Simulation summary

LAK on r²SCAN geometries predicts that an O atom (bonded to 2 In and 1 Zn; 2.28 Å from the defect) at an O vacancy with one H 4.6 Å away (charge +1; as H on metal; the missing O was bonded to 1 In and 3 Zn; the metals nearest to the vacant site are Zn at 1.9 Å, Zn at 2.3 Å, In at 2.6 Å, Zn at 2.9 Å and Ga at 3.2 Å) in melt-quenched amorphous InGaZnO4 (quench rate 270 K/ps) (remark: such values missed their lab check; a learned potential made the glass; includes a lasting rearrangement of the glass) has a C_Q (e²qQ/h) of ¹⁷O of 5.20 MHz. r²SCAN molecular dynamics predicts that the recoil ejection of O from the surface of fluorinated monoclinic HfO2(-111), with 18.3 F per nm² (kick 50° from the outward normal at a random open azimuth to the O atom, which has 3 O-Hf bonds to the surface and lies 1.84 Å below the highest atom, 1.31 nm² cell at 0 K, one trajectory after a recoil of 14.48 eV) has a peak pull-back force F_max(O) of 4.73 eV/Å, a vertical rise Δz of O at maximum force of 1.09 angstrom, an outgoing angle θ_out measured from the normal as the O gets clear of the surface of 23 °, a lateral kinetic energy of the O atom as it clears the surface of 0.17 eV, a kinetic energy of the substrate when O clears the surface of 1.70 eV and a maximum atomic displacement in the slab as the O atom clears the surface of 0.66 angstrom. RPBE gives an O–P defect pair (OS–PS) in 2H-molybdenum(IV) sulfide (2H polytype, at the measured lattice, charge -1, C3v symmetry, local vibrational mode: the highest of 3) a wave number within the harmonic approximation of 532 cm^-1. hybrid DFT (HSE06) gives N substituting for O (NO) in anatase (titania) (spin magnetic moments of 0 and 1 μB in charge states +1 and 0, respectively, metastable in charge state +1) (remark: one charge is never the lowest (negative U); a lower electronic state was found; such barriers missed their lab check, and real ones can be far lower) a classical activation energy for electron capture at charge +1, from the CC diagram of 0.98 eV and an activation barrier for capture of an electron at charge +1, Marcus model of 1.24 eV. DFT (r2SCAN) gives a host oxygen atom close to the Si4O5N2/Si(001) interface (0.2 Å into the Si from interface 1, total charge +1, reaction: H in a bond of the channel → H on the interface's O) (remark: one path at one site in one model; an end point may not be fully relaxed; more than one step, with one saddle converged; not checked against measurements) a back-reaction barrier, E_b,rev of 1.04 eV. RPBE//r²SCAN+rVV10 gives the ligand transfer F* + Ga(CH3)3 → CH3* + GaF(CH3)2, which hands CH3 to a top Zr atom (originally bonded to 6 F) on β-ZrF4(100) (1.54 nm² cell) (remark: r2SCAN+rVV10 missed its lab check on barriers; a higher saddle may lie on the way; a lower path may exist) a forward activation barrier starting from the adsorbed reactant of 0.14 eV, an apparent activation barrier relative to the separated reactants of 0.53 eV and a reverse activation energy from the adsorbed products of 0.10 eV. HISS predicts that a C–vacancy defect pair (CN–VAl) in aluminum nitride (total magnetization (μB): 1 for q = +3, 0 for q = +2) (remark: it has rearranged away from the named sites; the same atoms are lower as another defect; an unsure charge correction; the carrier changes its orbital on the way; from an extrapolated curve; such barriers missed their lab check, and real ones can be far lower) has a classical barrier for hole capture at charge state +2 (configuration-coordinate diagram) of 0.02 eV. HSE06 at r²SCAN's lattice predicts that an Au–Li defect pair (Au_Si–Li_i) in silicon (charge state -2, C_3v symmetry) has a Li-Au bond distance at the defect in the 64-site cell with one k-point of 2.394 angstrom.